| compound | case | theory | remark | isotropic ¹¹⁵In hyperfine coupling a [MHz] | axial ¹¹⁵In hyperfine coupling b (A∥ = a + 2b) [MHz] |
|---|---|---|---|---|---|
| cubic indium oxide | N_O-Al_In, charge 0, spin 1/2, on the In site with 6 O at a mean 2.18 Å, about C1 symmetry, nucleus: In with 5 O at 2.11 to 2.22 Å and 1 N at 2.47 Å, 2.47 Å from the atom with the most spin | r2SCAN on HSE06 geometries | the isotropic part lacks core polarization | -206 | 16.1 |
| indium phosphide | Fe_In center, charge -1, spin 2, about D2d symmetry, nucleus: In with 4 P at 2.54 to 2.57 Å, 4.12 Å from the atom with the most spin, mean of 4 alike | r2SCAN on HSE06 geometries | the isotropic part lacks core polarization; in a test radical the isotropic part was over 25% off the all-electron value | 29.6 | 1.65 |